Calculated properties

Task: estimate the PET-OMat-S (machine-learned potential) result for Co3Sb (space group Pm-3m).
Answer: polycrystalline longitudinal elastic wave velocity vl 5.260 km/s, polycrystalline transverse sound velocity 2.880 km/s and θD from the mean sound velocity 410.0 K

Task: estimate the HSE06 result for Sc3BP4 (space group R3m) (constrained to the Al3BP4 lattice).
Answer: calculated Eg (direct) 1.590 eV

Task: estimate the PBEsol result for Hf2TiW3C2 (space group P3m1) (+2.25% (0001) biaxial strain).
Answer: density of electronic states g(E) within roughly 0.2 eV on either side of the Fermi level 0.980 states/eV per atom, E(ε) − E(0) 16.72 meV per atom and direction-averaged in-plane stress σip (positive for tension) 8.167 GPa

Q: What does PBEsol+SOC give for YFeB (space group P4/nmm) (+2% biaxial strain in the (001) plane) (remark: doubtful)?
A: The highest spin moment of any atom is 0.121 μ_B.